Computed values

With DD-RSH-CAM, we obtain for NaNdSe2 in R-3m (remark: 4f levels left out) a calculated excess of the least direct gap over the band gap by DD-RSH-CAM of 0.81 eV.
Calculations on TlTiS4 in P21/c with DD-RSH-CAM with spin-orbit coupling yield a calculated excess of the least direct gap over the band gap by DD-RSH-CAM of 0.08 eV.